Within r²SCAN, orthorhombic Y4PtCu3 in Pmm2 is found to have a main component Vzz of the EFG tensor at Pt of -21.2 ×10²¹ V/m² and an electric field gradient asymmetry η at the platinum nucleus of 0.45.
C14 HfOs2 was studied in r²SCAN, where its main component Vzz of the EFG tensor at Hf equals 0.23 ×10²¹ V/m², its abs(CQ) for Hf equals 18.5 MHz and its highest pure quadrupole resonance frequency of hafnium equals 3.96 MHz.